{"compound": "hexagonal Sc3ZnGa3Ge2(10-10) slab", "space_group": "P-62m", "system": "d_slab = 11.8 Å", "method": "r2SCAN", "average nearest-neighbor distance ⟨d_NN⟩ [Å]": 2.620, "slab thickness between the outermost nuclei [Å]": 10.24, "minimum distance between any two atoms [Å]": 2.506}
{"compound": "monoclinic ordered In0.875Ga0.125Se0.75S0.25", "space_group": "Pm", "system": "chlorine-for-sulfur substitution (site 2 of 2), 1 in every 4 substituted", "method": "PET-OMat-S+D3(BJ) (machine-learned potential)", "ΔE_sub [eV]": -0.06}
{"compound": "rhombohedral ordered Cd0.5Zn0.5S0.75Te0.25(11-20) slab", "space_group": "R3m", "system": "d_slab = 10.1 Å", "method": "r2SCAN", "average nearest-neighbor distance ⟨d_NN⟩ [Å]": 2.417, "slab thickness between the outermost nuclei [Å]": 9.835, "minimum distance between any two atoms [Å]": 2.250}
{"compound": "MgCdSSe", "space_group": "P3m1", "method": "HSE06", "calculated widest gap in the density of states around E_F [eV]": 2.779, "calculated HOMO-LUMO energy gap ΔE_HL [eV]": 2.779}
{"compound": "La5Ga2Sn", "space_group": "I4/mcm", "system": "neutral Ga-on-La antisite (6-fold site), 32-atom cell", "method": "HSE06", "DOS near E_F (about ±0.4 eV) [states/eV per atom]": 0.666}
{"compound": "rhombohedral Sb2SSe2", "space_group": "R3m", "method": "rVV10", "volume [Å³/atom]": 27.1}
{"compound": "trigonal Hf2ZrS4Te2", "space_group": "P-3m1", "system": "neutral tellurium-on-sulfur antisite (next to 3 Hf), calculated in a cell of 36 atoms", "method": "r2SCAN+D3(BJ)", "DOS near E_F (about ±0.4 eV) [states/eV per atom]": 0.213}
{"compound": "tetragonal V2Rh9Al", "space_group": "P4/mmm", "system": "indium-for-aluminum substitution, 1 in every 4 substituted", "method": "PBEsol", "DOS near E_F (about ±0.4 eV) [states/eV per atom]": 0.819}
{"compound": "hexagonal Hf4AuGaN2(11-20) slab", "space_group": "P-6m2", "system": "d_slab = 8.0 Å", "method": "HSE06", "E_vac − E_F [eV]": 3.34}
{"compound": "orthorhombic ordered In0.875Al0.125P0.125As0.875", "space_group": "Pmm2", "system": "neutral vacant indium site (site 5 of 7), 32-site supercell, all Δμ = 0 relative to the elemental phases", "method": "PBEsol", "formation enthalpy [eV]": 3.91}
{"compound": "orthorhombic Pd6CuZn2", "space_group": "Fmmm", "method": "HSE06", "DOS near E_F (about ±0.2 eV) [states/eV per atom]": 0.258}
{"compound": "tetragonal Li2RaSiS4(100) slab", "space_group": "I-42m", "system": "d_slab = 9.9 Å", "method": "PBEsol", "specific surface energy [J/m^2]": 0.47}
{"compound": "hexagonal Au2SnBi(11-20) slab", "space_group": "P-6m2", "system": "d_slab = 6.7 Å", "method": "BLYP", "DOS near E_F (about ±0.2 eV) [states/eV per atom]": 0.477}
{"compound": "trigonal KAsSeO6", "space_group": "P312", "system": "neutral vacant oxygen site, calculated in a cell of 27 atoms", "method": "HSE06", "calculated widest gap in the density of states around E_F [eV]": 3.858, "calculated HOMO-LUMO energy gap ΔE_HL [eV]": 3.858}
{"compound": "tetragonal TaPd2Zn", "space_group": "P4/mmm", "method": "PET-OMat-S (machine-learned potential)", "bulk modulus K [GPa]": 169}
{"compound": "Ga2PAs", "space_group": "P1", "system": "Al substituting for Ga (site 3 of 4), under +2% of biaxial strain in the (010) plane ({110} on the underlying cubic axes), 1 in 16", "lab value": "undoped GaP0.5As0.5 (alloy, F-43m): band gap = 2.05 eV", "method": "r2SCAN", "calculated widest gap in the density of states around E_F [eV]": 1.312, "calculated HOMO-LUMO energy gap ΔE_HL [eV]": 1.312}
{"compound": "tetragonal Ta5VPt2", "space_group": "P-4m2", "system": "nickel-for-platinum substitution, 1 in every 8 substituted", "method": "PBEsol", "DOS near E_F (about ±0.4 eV) [states/eV per atom]": 1.035, "spin polarisation near the Fermi level [%]": 3.96, "net μ_spin per cell [μB]": 1.929, "maximum local spin moment [μB]": 0.386}
{"compound": "hexagonal Y3RhAl3Sn2(10-10) slab", "space_group": "P-62m", "system": "d_slab = 6.2 Å", "method": "PBEsol+DMFT", "max. long-lived d moment (PM state) [μB]": 0.005, "largest equal-time local magnetic moment of any d shell [μB]": 1.179, "mass enhancement factor": 1.010}
{"compound": "cubic LaYNiCu", "space_group": "F-43m", "method": "PET-OMat-S (machine-learned potential)", "speed of sound (longitudinal, polycrystalline) [km s⁻¹]": 3.816, "transverse acoustic velocity v_T in polycrystalline form [km s⁻¹]": 1.837, "Debye temperature derived from elastic moduli [K]": 220.3}
{"compound": "rhombohedral RuCoNi2(11-20) slab", "space_group": "R-3m", "system": "d_slab = 6.3 Å", "method": "PBEsol", "DOS near E_F (about ±0.2 eV) [states/eV per atom]": 1.460, "spin polarisation near the Fermi level [%]": -40.16, "maximum local spin moment [μB]": 1.909}
{"compound": "hexagonal NbIr3(0001) slab", "space_group": "P6_3/mmc", "system": "d_slab = 8.9 Å", "method": "rVV10+SOC", "DOS near E_F (about ±0.2 eV) [states/eV per atom]": 0.891}
{"compound": "tetragonal Pt2CuAl", "space_group": "I4/mmm", "method": "MACE-MPA-0 (machine-learned potential)", "volume [Å³/atom]": 14.1}
{"compound": "In4GaAlN6", "space_group": "P3", "system": "neutral In vacancy (site 1 of 2), 36-atom cell", "method": "r2SCAN+D3(BJ)", "net μ_spin per cell [μB]": 3, "maximum local spin moment [μB]": 0.657}
{"compound": "Ca2Cu3Ge", "space_group": "P63/mmc", "system": "Sn substituting for Ge, 1 in 6", "method": "HSE06", "remark": "doubtful: it includes the strain energy of another functional's geometry", "ΔE_sub [eV]": 0.02}
{"compound": "Zn2SiO4-V", "space_group": "Imma", "lab value": "Zn2SiO4 (willemite, R-3): band gap = 5.4 eV", "method": "HSE06", "calculated widest gap in the density of states around E_F [eV]": 4.206, "calculated HOMO-LUMO energy gap ΔE_HL [eV]": 4.206}
{"compound": "trigonal ordered In0.25Al0.75As0.5Sb0.5(11-20) slab", "space_group": "P3m1", "system": "d_slab = 8.5 Å", "method": "optB88-vdW", "remark": "doubtful: it includes the strain energy of another functional's geometry", "specific surface energy [J/m^2]": 0.49}
{"compound": "stannite Cu2CdSiTe4", "method": "r2SCAN0", "calculated widest gap in the density of states around E_F [eV]": 2.213, "calculated HOMO-LUMO energy gap ΔE_HL [eV]": 2.213}
{"compound": "rhombohedral CaPd3Au2(0001) slab", "space_group": "R-3m", "system": "d_slab = 7.0 Å", "method": "r2SCAN", "DOS near E_F (about ±0.2 eV) [states/eV per atom]": 0.455}
{"compound": "monoclinic Ga2Ge2O7", "space_group": "C2/m", "method": "HSE06", "unit-cell edge length a [Å]": 6.093, "b lattice parameter [Å]": 8.479, "c-axis length [Å]": 4.891, "ρ [g/cm3]": 5.322, "average nearest-neighbor distance ⟨d_NN⟩ [Å]": 1.783, "lattice parameter β (conventional cell) [degrees]": 101.6}
{"compound": "tetragonal Zr5NbAu2", "space_group": "P-4m2", "method": "LDA", "remark": "doubtful: it includes the strain energy of another functional's geometry", "formation enthalpy [eV atom⁻¹]": -0.35}
{"compound": "Sc4Pt2PdCu", "space_group": "R-3m", "method": "HSE12s", "DOS near E_F (about ±0.4 eV) [states/eV per atom]": 0.480}
{"compound": "ZrSeHI", "space_group": "R3m", "system": "sheet, 2 layers", "method": "HLE16", "remark": "doubtful", "ionization potential [eV]": 4.60}